r2SCAN meta-GGA predicts that ZnO (P63mc) with Mo on 1.39% of the Zn sites (5.9×10²⁰ cm⁻³) (periodic array of neutral dopants, at the undoped r2SCAN lattice, site symmetry 3m, no spin-orbit coupling) (remark: not checked against measurements) has a mean energy of the second-lowest majority-spin Mo d level in the conduction band (above the valence band edge) of 3.78 eV, a bottom of the second-lowest majority-spin Mo d level in the conduction band (above the valence band edge) of 3.55 eV, a top of the second-lowest majority-spin Mo d level in the conduction band (above the valence band edge) of 4.10 eV, a filling of the second-lowest majority-spin Mo d level in the conduction band of 0.0 % and a share on Mo of the second-lowest majority-spin Mo d level in the conduction band of 37 %.